Calculations on Ni3Sn-type Ti3In with anisotropic Eliashberg theory in r2SCAN yield a superconducting transition temperature from anisotropic Eliashberg theory with the r2SCAN functional of 0.0 K. With anisotropic Eliashberg theory in r2SCAN, we obtain for TlSe (thallium monoselenide) (space group R-3m) a superconducting transition temperature from anisotropic Eliashberg theory with the r2SCAN functional of 0.2 K.